| formula | symmetry | theory | result |
|---|---|---|---|
| CaCo3CuB | P6/mmm | DFT (PBEsol) | electronic DOS in a window of about ±0.4 eV centered on the Fermi energy 1.113 states/eV per atom; spin polarization near the Fermi level -60.56 %; highest spin magnetic moment among all atomic sites 0.872 Bohr magnetons |
| molybdenum ruthenium silicide (MoRuSi) | Pnma | DFT (PBEsol) | electronic DOS in a window of about ±0.4 eV centered on the Fermi energy 0.832 states/eV per atom; Hill shear modulus 83.35 GPa; aggregate Young's modulus Y (VRH) 226.6 GPa; Poisson's ratio (Hill) 0.359; vL (polycrystal) 6.479 km s⁻¹; transverse wave speed cT in a polycrystalline solid 3.036 km s⁻¹ |
| ZrNbHg6 intermetallic | Amm2 | SOGGA | electronic DOS in a window of about ±0.4 eV centered on the Fermi energy 0.646 states/eV per atom |
| tin lead silicide (Sn6Pb5Si5) | P3m1 | DFT (LDA) | electronic DOS in a window of about ±0.4 eV centered on the Fermi energy 0.256 states/eV per atom |